Simulation summary

thortveitite-type manganese(II) pyrovanadate, In_Mn defect, substituted fraction x = 1/6 by r2SCAN (remark: not the ground state) => net spin moment of the cell 26 μB, largest spin moment on one atom 3.966 μB
trigonal ordered Mg0.25Zn0.75O (space group P3m1, No. 156), In_Zn defect (site 1 of 3), doped with 16.7% indium by HSE03 (remark: doubtful) => net spin moment of the cell 0.440 μB, largest spin moment on one atom 0.106 μB
monoclinic Na3BN2 (space group P21/c, No. 14), neutral v_B defect, 24-atom supercell by LDA (remark: doubtful: the moment doesn't fit the electron count, so bands are partly filled on this k-mesh) => net spin moment of the cell 1.164 μB, largest spin moment on one atom 0.757 μB
cubic Mg2SiO4 (dimagnesium silicate) (space group Fd-3m, No. 227), Al_Si defect, substituted fraction x = 1/8 by r2SCAN (remark: doubtful) => net spin moment of the cell 0.000 μB, largest spin moment on one atom 0.000 μB
trigonal Zn5CdS6 (space group P3m1, No. 156), neutral v_Zn defect (site 3 of 5), 36-atom supercell by PBE+D3 (remark: doubtful) => net spin moment of the cell 0.000 μB
Ruddlesden-Popper rubidium tetrachlorocadmate, neutral v_Cd defect, 35-atom supercell by MS2 => net spin moment of the cell 2 μB, largest spin moment on one atom 0.219 μB
monoclinic CdMg5O6 (space group C2/m, No. 12), neutral v_Mg defect (site 2 of 3), 24-atom supercell by PBEsol => net spin moment of the cell 1.999 μB, largest spin moment on one atom 0.220 μB
rhombohedral YLiSe2 (space group R-3m, No. 166), Zr_Y defect, doped with 25% zirconium by HSE03 (remark: doubtful) => net spin moment of the cell 0.250 μB, largest spin moment on one atom 0.147 μB
tetragonal FeIn2S4 (iron diindium tetrasulfide) (space group I41/amd, No. 141), Cl_S defect, substituted fraction x = 1/16 by HSE06 => net spin moment of the cell 15.16 μB, largest spin moment on one atom 3.330 μB
MgZnO2 (space group R-3m), Ag substituting for Mg, 1 in 7 by PBEsol => net spin moment of the cell 0.999 μB, largest spin moment on one atom 0.333 μB
monoclinic ordered InP0.4As0.6 (space group Cm, No. 8), neutral In_As defect (site 3 of 3), 30-atom supercell by LDA (remark: doubtful) => net spin moment of the cell 0.410 μB, largest spin moment on one atom 0.102 μB
trigonal ordered In0.25Ga0.75Te0.5Se0.5 (space group P3m1, No. 156), As_Se defect (site 1 of 2), doped with 25% arsenic by PBE+D3(BJ) (remark: doubtful) => net spin moment of the cell 0.101 μB, largest spin moment on one atom 0.025 μB
rhombohedral ordered In0.5Ga0.5S0.5Se0.5 (space group R3m, No. 160), Pb_In defect, substituted fraction x = 1/7 by LDA (remark: doubtful) => net spin moment of the cell 0.467 μB, largest spin moment on one atom 0.136 μB
rhombohedral NaH6TeO6F (space group R3, No. 146), neutral H_i defect, 30-atom supercell by LDA (remark: doubtful) => net spin moment of the cell 0.001 μB, largest spin moment on one atom 0.000 μB
monoclinic H2FeSO5 (space group C2/c, No. 15), Cl_O defect (4-fold site), substituted fraction x = 1/20 by r2SCAN => net spin moment of the cell 15 μB, largest spin moment on one atom 3.495 μB
trigonal ordered W0.5Mo0.5S0.5Se1.5 (space group P3m1, No. 156), neutral v_Mo defect, 24-atom supercell by PBE (remark: doubtful) => net spin moment of the cell 0.377 μB, largest spin moment on one atom 0.066 μB
21R-SiC (space group R3m), Ga substituting for Si (site 2 of 7), 14.3% Ga by PBEsol (remark: doubtful) => net spin moment of the cell 0.150 μB, largest spin moment on one atom 0.058 μB
spinel Rh2MgO4 (space group Fd-3m, No. 227), Au_Mg defect, substituted fraction x = 1/8 by PBEsol (remark: doubtful: the moment doesn't fit the electron count, so bands are partly filled on this k-mesh) => net spin moment of the cell 0.560 μB, largest spin moment on one atom 0.045 μB
orthorhombic ordered Cs0.5Rb0.5Cl0.75Br0.25 (space group Pmm2, No. 25), Te_Cl defect (next to 4 Br, 2 Cl, 4 Cs and 4 Rb), biaxial ε_∥ = +0.8% on (100) ≡ {110}_tet, 16.7% Te by PBE+D4 => net spin moment of the cell 1 μB, largest spin moment on one atom 0.880 μB
orthorhombic ferrous disulfide, Cl_S defect, substituted fraction x = 1/16 by PBEsol => net spin moment of the cell 0.950 μB, largest spin moment on one atom 0.189 μB
A-type Y2O3 (space group P-3m1), N substituting for O (6-fold site), 5.56% N by LAK => net spin moment of the cell 1 μB, largest spin moment on one atom 0.578 μB
orthorhombic ordered In0.5Al0.5As0.75P0.25 (space group Fmm2, No. 42), Hg_In defect, doped with 10% mercury by LDA (remark: doubtful) => net spin moment of the cell 0.451 μB, largest spin moment on one atom 0.098 μB
cubic ordered In0.75Ga0.25As (space group P-43m, No. 215), neutral v_Ga defect, 32-atom supercell by PBE+D3 (remark: doubtful) => net spin moment of the cell 0.000 μB, largest spin moment on one atom 0.000 μB
ordered Sb2S0.5SeTe1.5, As_Se defect (6-fold site) in a sheet, substituted fraction x = 1/4 by HSE06 (remark: doubtful) => net spin moment of the cell 0.500 μB, largest spin moment on one atom 0.074 μB